DFT results

Q: What does r2SCAN+rVV10 give for C10H6O2S2 in P21/c?
A: The shortest C–H bond length is 1.08 Å, the shortest C–O bond length is 1.23 Å, the distance between nearest carbon atoms is 1.38 Å and the shortest C–S bond length is 1.70 Å.

Task: estimate the r²SCAN result for Sc3MgCu2 in P4/mmm.
Answer: 3d orbital population per Sc atom (occupied states) 2.0, scandium 3d band centre (filled states only, Fermi level at zero) -1.65 eV, 3d orbital population per Cu atom (occupied states) 9.7 and copper 3d band centre (filled states only, Fermi level at zero) -3.42 eV

Q: What does r²SCAN give for Y3Cu9Zn2 in Immm?
A: The bulk resistivity times mean free path along the axis where the product is largest is 17.7 ×10⁻¹⁶ Ω m².

Task: estimate the r²SCAN result for CrRu2Zn2 in I4/mmm.
Answer: G-modulus 71.3 GPa, Young's modulus 187 GPa, Poisson ratio 0.31, mass density 9.63 g/cm³, B 164 GPa and A^U 2.4

Task: estimate the r2SCAN+rVV10 result for AgCrTe2 in R3m.
Answer: avg. spin mag. moment per Cr (own + induced) 3 Bohr magnetons

Task: estimate the r2SCAN+U+rVV10 result for Fr3NaMn2Cl8 in P-3m1.
Answer: electron effective mass 0.48 mₑ

Q: What does r2SCAN+U give for Na5PuO5 in C2/m?
A: The formation energy relative to the convex hull is 0.0 meV/atom and the mass density is 4.72 g/cm³.

Task: estimate the r2SCAN+rVV10 shifted to the HSE06 gap result for K3Pm2SmTe6 in C2/m.
Answer: refractive index along c* at a wavelength of 589 nm 2.61, n (E ∥ b, λ = 589 nm) 2.96 and refractive index along the a axis at 589 nm 2.96